Cu2FeO4 in Imma, #74 by r2SCAN+U => thermal-conductivity-weighted median phonon mean free path Λ50 at 300 K (Boltzmann transport, r2SCAN with Hubbard U) 65.8 nm, four-phonon scattering fraction for heat-carrying modes at 300 K from the Boltzmann transport equation with r2SCAN+U 9.0 %
K2Cu9CdV6O26 in Pm, #6 by r2SCAN+U => thermal-conductivity-weighted median phonon mean free path Λ50 at 300 K (Boltzmann transport, r2SCAN with Hubbard U) 2.7 nm, four-phonon scattering fraction for heat-carrying modes at 300 K from the Boltzmann transport equation with r2SCAN+U 26.6 %
SrCu(SeO3)2 in C2/c, #15 by r2SCAN+U => thermal-conductivity-weighted median phonon mean free path Λ50 at 300 K (Boltzmann transport, r2SCAN with Hubbard U) 14.4 nm, four-phonon scattering fraction for heat-carrying modes at 300 K from the Boltzmann transport equation with r2SCAN+U 11.5 %
CoGa2O4 in Fd-3m by r2SCAN+U => thermal-conductivity-weighted median phonon mean free path Λ50 at 300 K (Boltzmann transport, r2SCAN with Hubbard U) 183.7 nm, four-phonon scattering fraction for heat-carrying modes at 300 K from the Boltzmann transport equation with r2SCAN+U 3.7 %
mullite-type PrMn2O5 by r2SCAN+U => thermal-conductivity-weighted median phonon mean free path Λ50 at 300 K (Boltzmann transport, r2SCAN with Hubbard U) 127.3 nm, four-phonon scattering fraction for heat-carrying modes at 300 K from the Boltzmann transport equation with r2SCAN+U 2.0 %